DFT results

## Pt-In compound Pt3In7 in #229, substitutional Mg impurity at the In site (Mg_In) (4-fold site), 1 of 28 replaced
PBEsol results
remark: doubtful
average DOS within approximately ±0.4 eV of the Fermi level: 0.258 states/eV per atom

## indium gallium aluminum phosphide In3Ga2AlP6 in #1, substitutional Sn impurity at the In site (Sn_In) (site 1 of 2), 1 of 9 replaced
SevenNet-l3i5 (machine-learned potential) results
substitution energy: 0.30 eV

## TiNbGeSi3 in #5
r2SCAN results
average DOS within approximately ±0.2 eV of the Fermi level: 0.246 states/eV per atom

## Al2PAs in #156, (11-20) slab, 9.9-Å-thick slab
PBE results
E_vac − E_VBM: 5.57 eV